According to optB88-vdW, PbSnTe<sub>2</sub> (P4/mmm) has a volume of 35.4 Å³ per atom.
At the GGA-PBEsol level, Mg2InPN4 (Pmn21) shows a formation energy of -0.77 eV atom⁻¹.
According to optB86b-vdW, Pb<sub>2</sub>Sn<sub>2</sub>SSe<sub>2</sub>Te (Pmm2) (remark: doubtful: the cell and its end members may not have kept one structure) has a ΔH<sub>mix</sub> relative to Pb<sub>4</sub>SSe<sub>2</sub>Te (Pmm2) and Sn<sub>4</sub>SSe<sub>2</sub>Te (Pmm2) of 8.452 meV/atom.
According to r²SCAN, AlHfC<sub>2</sub> (P4/mmm) has a formation energy of -0.18 eV atom⁻¹.
According to LDA, Bi4Se2S (R-3m) has a volume of 28.3 Å³ per atom.
According to GGA-PBEsol, Al<sub>6</sub>TiZr (P-6m2) has a wavenumber of the lowest-lying optical phonon at the Brillouin zone centre (negative if imaginary) of 136.0 cm^-1, a phonon resistivity ρ<sub>ph</sub> perpendicular to c at room temperature of 33.97 micro-ohm cm, a c-axis resistivity due to electron-phonon scattering at room temperature of 24.34 micro-ohm cm, a λ<sub>ep</sub> of 0.492 and an electron mean free path at room temperature of 4.677 nm.
According to GGA-PBEsol, HfYNO<sub>2</sub> (I2<sub>1</sub>2<sub>1</sub>2<sub>1</sub>) has a transverse wave speed c<sub>T</sub> in a polycrystalline solid of 2.774 km/s and a Debye temperature from elastic constants of 397.1 K.
According to GGA-PBEsol, rutile molybdenum(IV) oxide (P4<sub>2</sub>/mnm) has a DOS within ~0.2 eV of E<sub>F</sub> of 0.546 states/eV per atom, a spin polarisation of the electronic states near the Fermi level of 36.36 % and a maximum site-projected spin moment of 1.198 μB.
According to HSE, Hf<sub>2</sub>CuAs<sub>3</sub> (P-4m2) has a wavenumber of the lowest-lying optical phonon at the Brillouin zone centre (negative if imaginary) of 60.40 cm^-1.
According to r²SCAN, CdAg<sub>2</sub>GeSeTe<sub>3</sub> (Cm) (under uniaxial strain of -1% in the [100] direction) has a volume of 30.6 Å³ per atom.
According to r²SCAN, Ti<sub>4</sub>BN<sub>3</sub> (Pm-3m) has a K<sub>0</sub> of 264 GPa.
At the HSE level, CuAg (P4/nmm) shows a theoretical band gap of 0.00 eV.
According to OFR2, In<sub>2</sub>FeZr<sub>6</sub> (P-62m) has a DOS within ~0.2 eV of E<sub>F</sub> of 1.211 states/eV per atom.
According to sX-LDA, HfSn<sub>2</sub>SiO<sub>6</sub> (R3) ((0001) biaxial strain, ε = -3%) has a volume of 14.1 Å³ per atom.
At the r2SCAN+rVV10 level, Bi<sub>2</sub>Ca<sub>4</sub>O (I4/mmm) shows a volume of 26.1 Å³ per atom.
At the r2SCAN50 level, AlIn<sub>5</sub>Sb<sub>4</sub>As<sub>2</sub> (P3m1) shows a volume of 30.6 Å³ per atom.